Calculated properties

Calculations on LaIr3Ga2 in Cmmm with r2SCAN meta-GGA yield a total magnetic moment per atom of 0.0 μB/atom.